Calculations on Si-N bond breaking in silicon nitride (modeled by the cluster SiF<sub>3</sub>-N(SiH<sub>3</sub>)<sub>2</sub>) by H2O with assistance from 1,2-ethanediamine in aqueous solution (3 additional explicit water molecules, 1 M etchant, associative mechanism) with ωB97M-V/SMD//B3LYP-D4 (remark: this method missed its lab check) yield a ΔE<sub>el</sub>(TS4, H transfer) vs. separated reactants of -83.1 kJ/mol, an electronic energy of INT4 (adduct) relative to the separated reactants of -116.1 kJ/mol, a ΔE<sub>elec</sub>(separated reactants → TS5, Si–N bond breaking) of -110.2 kJ/mol and an electronic energy of the post-reactive complex measured from the reactants at infinite separation of -147.1 kJ/mol.
With ωB97M-V/SMD//B3LYP-D4, we obtain for the aqueous cleavage of the Si-Ge bond of Si(GeH3)2(OH)-GeH3 (a cluster model of SiGe) by HF2⁻ (3 further explicit waters, etchant at 1 mol/L, associative path) (remark: this method missed its lab check) a ΔE<sub>el</sub>(TS4, H transfer) vs. separated reactants of 20.6 kJ/mol and an electronic energy of the post-reactive complex measured from the reactants at infinite separation of -120.4 kJ/mol.
With ωB97M-V/SMD//B3LYP-D4, we obtain for the aqueous cleavage of the Si-N bond of SiF3-NH2 (a cluster model of silicon nitride) by acid hydrolysis with H3O⁺ (3 further explicit waters, etchant at 1 mol/L, associative path) (remark: this method missed its lab check; probably too high, as the hydronium must stay beside the bond) an electronic energy of the fourth transition state relative to the separated reactants (Si-N breaks and 3 H transfers) of -40.9 kJ/mol and an electronic energy of the post-reactive complex measured from the reactants at infinite separation of -134.1 kJ/mol.
With ωB97M-V/SMD//B3LYP-D4, we obtain for Si-O bond breaking by H2O, with assistance from H<sub>3</sub>PO<sub>4</sub>, in the water-solvated SiF<sub>3</sub>-OSi(OH)<sub>3</sub> cluster model of SiO<sub>2</sub> (3 additional explicit water molecules, 1 M etchant, associative mechanism) (remark: this method missed its lab check) a TS4 electronic energy relative to infinitely separated reactants (Si-O bond scission) of -34.9 kJ/mol and an electronic energy of the post-reactive complex measured from the reactants at infinite separation of -39.5 kJ/mol.